Calculated properties

4H(a)-TaSe₂, bromine dopant on a selenium site (site 1 of 4), 1 in 24 | PET-MAD-S 1.6 (machine-learned potential) (remark: doubtful: it includes the strain energy of another functional's geometry) | substitution energy -0.39 eV